DFT results

C26H26Br2N2Te3 (P-1) by MS0 (remark: doubtful) => m_h* (harmonic average over directions) 2.686 m_e